Calculated properties

crystal, space group, method, zz component of the Ge electric-field-gradient tensor in its principal axis system [×10²¹ V/m²], EFG asymmetry parameter η at the Ge site, Ge quadrupolar coupling magnitude [MHz], highest ν_NQR(Ge) [MHz], zz component of the N electric-field-gradient tensor in its principal axis system [×10²¹ V/m²], EFG asymmetry parameter η at the N site
Ti4AuGeN2, P-6m2, r2SCAN, -20.1, 0.00, 95.3, 15.9, -0.14, 0.00